Computed values

As measured, SiO2 (quartz, P3121) has a mean surface energy of 0.78 J/m² (powder). We ran DFT (r2SCAN) on the (0001) surface of alpha-quartz SiO2 (P3121) (12.7 Å film) (remark: doubtful: it includes the strain energy of another functional's geometry) and found that its surface energy is 2.57 J m⁻².
When monoclinic ordered GeS0.4Te0.6(010) surface (Cm, No. 8) (6.0 Å thick) is calculated with PET-MAD-S 1.6 (machine-learned potential), the surface energy is 0.39 J m⁻².
When the (001) surface of Ni3In2Bi2 (C2/m) (5.1 Å film) is calculated with DFT (r2SCAN), the surface energy is 0.71 J m⁻².
We ran DFT (r2SCAN) on orthorhombic In2AlAs2Sb(100) surface (Imm2, No. 44) (6.5 Å thick) and found that its surface energy is 0.61 J m⁻².